Computed values

TM gives Sc2Rh4Pt2B (space group I4/mmm) a density of states N(E) averaged over approximately EF ± 0.4 eV of 0.641 states/eV per atom. r2SCAN gives the rhombohedral Sc4RhPd2Ag (10-10) surface (space group R-3m, No. 166) (t_film = 5.3 Å) a work function φ of 3.4 eV. r2SCAN gives neutral antisite copper on the nickel sublattice in cubic TiNi4Cu (space group F-43m, No. 216) (24-atom simulation cell) a mean radial displacement of the defect's first coordination shell (positive outward) of 0.011 angstrom and a largest displacement of a host atom of 0.035 angstrom. PBEsol+DMFT predicts that a niobium-for-silicon substitution in cubic strontium metasilicate (space group Pm-3m, No. 221) (substitution level 1/8) has a maximum long-time d-shell magnetic moment in the paramagnetic phase of 0.900 μB and a largest unscreened (instantaneous) d-shell local moment of 1.502 μB. HSE06 gives the orthorhombic Ti3Ni (001) surface (space group Cmcm, No. 63) (t_film = 8.2 Å) a work function φ of 3.8 eV. PBEsol gives a germanium-for-tin substitution in tetragonal CaMgSn (space group P4/nmm, No. 129) (substitution level 1/8) a density of states N(E) averaged over approximately EF ± 0.4 eV of 0.244 states/eV per atom. PBEsol gives tetragonal KInTe2 (space group I4/mcm, No. 140) a formation energy from the elements of -0.7 eV atom⁻¹. rev-vdW-DF2 gives tetragonal La2Ir3CuP4 (space group P-4m2, No. 115) a density of states N(E) averaged over approximately EF ± 0.4 eV of 0.416 states/eV per atom. MS-PBEl gives the monoclinic Pb4SnSSe4 (100) surface (space group C2/m, No. 12) (t_film = 12.3 Å) a calculated band gap Eg of 0.9 eV. vdW-DF-C09 predicts that the (100) surface of LaRuIrP2 (space group P4/nmm) (6.3 Å film) (remark: doubtful: it includes the strain energy of another functional's geometry) has a specific surface energy of 2.0 J/m². r2SCAN predicts that a neutral La-on-Ti antisite in LaTi2Rh2 (space group I4/mmm) (25-atom cell) has a mean radial displacement of the defect's first coordination shell (positive outward) of 0.177 angstrom and a largest displacement of a host atom of 0.183 angstrom. r2SCAN predicts that a platinum-for-magnesium substitution in magnesium aluminum oxide spinel (substitution level 1/8) has a total spin magnetic moment of the cell of 2 μB.